Simulation summary

Formula, System, Functional, Remark, Result
aqueous cleavage of the Si-Si bond of SiH3-SiH3 (a cluster model of silicon) by acid hydrolysis with H3O⁺, "1 M etchant, +3 explicit H2O, direct reaction, no adduct formed", ωB97M-V/C-PCM//B3LYP-D4, "this method missed its lab check; probably too high, as the hydronium must stay beside the bond", "free energy of activation ΔG_act (25 °C, max. rise from reactants or any prior minimum) 177.3 kJ/mol; log10 of the Eyring rate constant per bond (s⁻¹) at 25 °C and 1 M etchant -18.3"
H3O⁺-assisted hydrolysis of TaO(OH)2–OTaO(OH)2 (a cluster mimicking Ta2O5) at the Ta–O bond in water, "4 additional explicit water molecules, 1 M etchant, hydrolysis", LC-ωPBE-D3(BJ)/SMD//B3LYP-D4, "this method missed its lab check; the metal has fewer neighbors than in many solids, so may react far more easily than its film; the metal may hold too few waters; ωB97M-V's barriers on metals are below measured ones; forms with a further bridge, which can be much lower, were left out", "free energy of activation ΔG_act (25 °C, max. rise from reactants or any prior minimum) 70.4 kJ/mol; log10 of the Eyring rate constant per bond (s⁻¹) at 25 °C and 1 M etchant 0.5"
aqueous Al-N scission with F⁻ as the etching species (Al(OH)2(H2O)-NHAl(OH)2(H2O) cluster for AlN), "microsolvated by 3 extra waters, 1 mol/L etchant, metal binds the entering ligand first", ωB97M-V/C-PCM//B3LYP-D4, "this method missed its lab check; the metal has fewer neighbors than in many solids, so may react far more easily than its film; the metal may hold too few waters; ωB97M-V's barriers on metals are below measured ones; forms with a further bridge, which can be much lower, were left out", "free energy of activation ΔG_act (25 °C, max. rise from reactants or any prior minimum) 41.5 kJ/mol; log10 of the Eyring rate constant per bond (s⁻¹) at 25 °C and 1 M etchant 5.5"
aqueous cleavage of the Si-O bond of Si(CH2Cl)(OH)2-OSiH3 (a cluster model of a low-k film or a silane's monolayer) by water, associative reaction in pure water with 3 more waters included explicitly, LC-ωPBE-D3(BJ)/SMD//B3LYP-D4, this method missed its lab check, "free energy of activation ΔG_act (25 °C, max. rise from reactants or any prior minimum) 92.8 kJ/mol; common logarithm of the transition-state theory (TST) rate per bond per second in pure water at 25 °C -3.5"
silicon–hydrogen bond scission in SiHF2-H on reaction with HF2⁻ under aqueous conditions, "with 3 extra explicit water molecules and 1 M etchant, via an associative route", r2SCAN-D4/SMD//B3LYP-D4, this method missed its lab check, "free energy of activation ΔG_act (25 °C, max. rise from reactants or any prior minimum) 28.2 kJ/mol; log10 of the Eyring rate constant per bond (s⁻¹) at 25 °C and 1 M etchant 7.8"
the aqueous cleavage of the Si-N bond of Si(OH)F2-NHSiH3 (a cluster model of silicon nitride) by F⁻, "3 further explicit waters, etchant at 1 mol/L, an alternative to the lowest path found, associative path", r2SCAN-D4/SMD//B3LYP-D4, this method missed its lab check; ωB97M-V's Si-N barriers are far below those from measured etch rates, "free energy of activation ΔG_act (25 °C, max. rise from reactants or any prior minimum) 51.4 kJ/mol"
Si–N bond-breaking reaction between H2PO4⁻ and a cluster mimicking silicon nitride (SiF3-N(SiH3)2) under aqueous conditions, "with 3 extra explicit water molecules and 1 M etchant, via an associative route", ωB97M-V/C-PCM//B3LYP-D4, "this method missed its lab check; another path, with a much lower barrier, may be taken instead; ωB97M-V's Si-N barriers are far below those from measured etch rates", "free energy of activation ΔG_act (25 °C, max. rise from reactants or any prior minimum) 41.9 kJ/mol; log10 of the Eyring rate constant per bond (s⁻¹) at 25 °C and 1 M etchant 5.4"
aqueous-phase peroxyacetic acid oxidation of the Ge-H bond in a Ge(SiH3)F2-H cluster representing SiGe, "stepwise oxidation mechanism, 3 additional explicit waters, etchant concentration 1 mol/L", ωB97M-V/C-PCM//B3LYP-D4, "this method missed its lab check; probably too high, as this functional overestimates saddles with a long O-O bond; ωB97M-V's barriers for Ge and SiGe are far above those from measured etch rates", "free energy of activation ΔG_act (25 °C, max. rise from reactants or any prior minimum) 137.3 kJ/mol; log10 of the Eyring rate constant per bond (s⁻¹) at 25 °C and 1 M etchant -11.3"
the aqueous cleavage of the Si-O bond of Si(CH3)3-OSi(OH)3 (a cluster model of a silylated oxide or low-k film) by HF with acetic acid, "3 further explicit waters, etchant at 1 mol/L, its parts already together, associative path", r2SCAN-D4/SMD//B3LYP-D4, this method missed its lab check, "free energy of activation ΔG_act (25 °C, max. rise from reactants or any prior minimum) 84.2 kJ/mol; base-10 logarithm of the per-bond Eyring rate in s⁻¹ at 25 °C and a pre-associated etchant concentration of 1 mol L⁻¹ -2.0"
the aqueous cleavage of the Hf-N bond of Hf(NH2)3-NHHf(NH2)3 (a cluster model of a nitrogen-rich nitride of Hf) by HF2⁻, "3 further explicit waters, etchant at 1 mol/L, an alternative to the lowest path found, a path on which the metal first binds the new group", ωB97M-V/SMD//B3LYP-D4, "this method missed its lab check; the metal has fewer neighbors than in many solids, so may react far more easily than its film; the metal may hold too few waters; ωB97M-V's barriers on metals are below measured ones; forms with a further bridge, which can be much lower, were left out", "free energy of activation ΔG_act (25 °C, max. rise from reactants or any prior minimum) 48.6 kJ/mol"
H3O⁺-assisted hydrolysis of Si(OSiH3)(OH)2–OSiH3 (a cluster mimicking SiO2) at the Si–O bond in water, "second alternative to the lowest reaction path found, via an associative mechanism, 3 extra explicit waters, c(etchant) = 1 mol/L", r2SCAN-D4/SMD//B3LYP-D4, "this method missed its lab check; probably too high, as the hydronium must stay beside the bond", "free energy of activation ΔG_act (25 °C, max. rise from reactants or any prior minimum) 92.5 kJ/mol"
aqueous cleavage of the Si-O bond of Si(OH)3-OSO2OH (a cluster model of SiO2 in sulfuric acid) by OH⁻, "with 3 extra explicit water molecules and 1 M etchant, via an associative route", r2SCAN-D4/SMD//B3LYP-D4, this method missed its lab check, "free energy of activation ΔG_act (25 °C, max. rise from reactants or any prior minimum) 40.5 kJ/mol; log10 of the Eyring rate constant per bond (s⁻¹) at 25 °C and 1 M etchant 5.7"
water-induced Ge–O bond scission in the SiGe-oxide model cluster Ge(OH)3-OSi(OH)3 in aqueous media, "+3 explicit H2O, pure H2O, associative, not the lowest path found", r2SCAN-D4/SMD//B3LYP-D4, this method missed its lab check, "free energy of activation ΔG_act (25 °C, max. rise from reactants or any prior minimum) 35.6 kJ/mol"
wet chemical oxidation of the Si-Ge bond in SiGe (cluster model Si(GeH3)(OH)2-GeH3) by HO2⁻ in water, "stepwise oxidation mechanism, 3 additional explicit waters, etchant concentration 1 mol/L", ωB97M-V/SMD//B3LYP-D4, this method missed its lab check; ωB97M-V's barriers for Ge and SiGe are far above those from measured etch rates, "free energy of activation ΔG_act (25 °C, max. rise from reactants or any prior minimum) 34.1 kJ/mol; log10 of the Eyring rate constant per bond (s⁻¹) at 25 °C and 1 M etchant 6.8; log10 k_Eyring (second order, per bond, k in L mol⁻¹ s⁻¹, dilute limit, 25 °C) 9.9"
Si–C bond cleavage in the SiC or SiCO cluster model Si(CH2SiH3)F2-CH2SiH3 by HF in aqueous solution, "with 3 extra explicit water molecules and 1 M etchant, via an associative route", ωB97M-V/C-PCM//B3LYP-D4, this method missed its lab check, "free energy of activation ΔG_act (25 °C, max. rise from reactants or any prior minimum) 163.8 kJ/mol; log10 of the Eyring rate constant per bond (s⁻¹) at 25 °C and 1 M etchant -15.9"
cleavage of the Si–N bond of the silicon nitride cluster model Si(NHSiH3)2(NH2)-NHSiH3 by HF in aqueous solution, "plus 3 explicit H2O, etchant conc. 1 M, proceeding associatively on a path other than the lowest found", LC-ωPBE-D3(BJ)/SMD//B3LYP-D4, this method missed its lab check; ωB97M-V's Si-N barriers are far below those from measured etch rates, "free energy of activation ΔG_act (25 °C, max. rise from reactants or any prior minimum) 68.9 kJ/mol"